Crystal & Space group & Case & Theory & Remark & Formation enthalpy [eV] \\
\hline
GaAl$_3$P$_2$As$_2$ & R3m, No. 160 & neutral Cu at an interstitial site, 32-atom supercell, referenced to the pure elements & r2SCAN+D3(BJ) & - & 2.25 \\
Li2CaZrAs4 & P4mm & neutral Zr vacancy, 32-atom cell, from the pure elements & PET-OMat-S (machine-learned potential) & - & 4.33 \\
Zr$_3$TaS$_8$ & R$\bar{3}$m, No. 166 & neutral S vacancy (next to 1 Ta and 2 Zr), 24-atom supercell, referenced to the pure elements & PET-OMAD-S (machine-learned potential) & doubtful: it includes the strain energy of another functional's geometry & 3.45 \\
RuSeTe & P2$_1$3, No. 198 & neutral Te vacancy, 24-atom supercell, referenced to the pure elements & r2SCAN+rVV10 & - & 4.14 \\